Simulation summary

With PBEsol+D3(BJ), we obtain for an InCu$_3$(0001) slab (P6$_3$/mmc, hexagonal) (thickness t = 6.4 Å) an average DOS within approximately ±0.2 eV of the Fermi level of 0.411 states/eV per atom. With BLYP, we obtain for a neutral actinium self-interstitial in HgAcO$_6$I (P312, trigonal) (supercell size: 27 atoms, reference: pure elements) (remark: doubtful: it includes the strain energy of another functional's geometry) a defect formation enthalpy ΔH$_f$ of -2.95 eV.